Simulation summary

## ordered ScHf2.5Zr0.5N4 in I4/mmm, tetragonal, (110) biaxial strain, ε = -2%
DFT-r2SCAN results
lattice parameter a: 6.350 Å
lattice parameter c: 8.851 Å
crystal density: 11.04 g/cm3
mean nearest-neighbour (NN) spacing: 2.205 Å
shortest bond length from Sc to its first coordination sphere: 2.213 Å
maximum first-shell bond length around scandium: 2.277 Å